First-principles data

Mo₂Ta₂HfC₅ (C2/m), neutral native C interstitial, 30-atom cell, chemical potentials of the pure elements; r2SCAN+SOC (remark: doubtful: it includes the strain energy of another functional's geometry); defect formation enthalpy ΔHf 4.39 eV
In₃PAs₂ (P3m1), neutral In-site vacancy (next to 3 As and 1 P), 24-atom cell, chemical potentials of the pure elements; PBEsol (remark: doubtful); defect formation enthalpy ΔHf 3.23 eV
zirconium diarsenide (Pnma), neutral Zr-site vacancy, 24-atom simulation cell, Zr-rich chemical potentials; r2SCAN+rVV10 (remark: doubtful: it includes the strain energy of another functional's geometry); defect formation enthalpy ΔHf 4.68 eV
ScLiSn (F-43m), neutral Sn-on-Sc antisite, 24-atom cell, from the pure elements; MS2 (remark: doubtful: it includes the strain energy of another functional's geometry); defect formation enthalpy ΔHf 1.24 eV
Al₃GaP₃As (Pmm2), neutral Al-site vacancy (site 3 of 3), 32-atom cell, chemical potentials of the pure elements; PBE (remark: doubtful: the cell, or its vacuum, may be too small for this result); defect formation enthalpy ΔHf 4.19 eV
Heusler AlRu₂Ti, neutral Al-on-Ru antisite defect, 32-atom cell, chemical potentials of the pure elements; rev-vdW-DF2 (remark: doubtful: it includes the strain energy of another functional's geometry); defect formation enthalpy ΔHf -0.05 eV
Ga5AlP2As4 (R3), neutral As vacancy (next to 1 Al and 3 Ga), 24-atom cell, from the pure elements; LDA (remark: doubtful: it includes the strain energy of another functional's geometry); defect formation enthalpy ΔHf 3.40 eV
Zr₄GeSb₇ (Pm), neutral native Sb interstitial, 24-atom cell, chemical potentials of the pure elements; r²SCAN; defect formation enthalpy ΔHf 5.61 eV
GaIn₂Sb₃ (P3m1), neutral In-on-Ga antisite defect, 24-atom cell, chemical potentials of the pure elements; PBEsol; defect formation enthalpy ΔHf -0.01 eV
HfZrS₂Se₂ (P3̄m1), neutral Zr-on-Hf antisite defect, 24-atom cell, chemical potentials of the pure elements; PET-OMat-S+D3(BJ) (machine-learned potential); defect formation enthalpy ΔHf 0.01 eV
H2MnO2 (C2/m), neutral H interstitial, 30-atom cell, from the pure elements; rev-vdW-DF2; defect formation enthalpy ΔHf 2.21 eV
Ti2OSSe (P-6m2), neutral S vacancy (6-fold site), 30-atom cell, from the pure elements; LDA (remark: doubtful: it includes the strain energy of another functional's geometry); defect formation enthalpy ΔHf 4.77 eV